compound	symmetry	case	method	remark	gallium-69 contact hyperfine constant [MHz]	dipolar hyperfine coupling T(⁶⁹Ga) (A∥ = A$_{iso}$ + 2T) [MHz]
wurtzite GaN	No. 186	Tc-for-Ga substitution, charge +2, spin 1, about C3v symmetry, nucleus: Ga with 4 N at 1.92 to 2.04 Å, 3.21 Å from the atom with the most spin, mean of 3 alike	hybrid DFT (HSE06)	the isotropic part lacks core polarization	32.1	3.38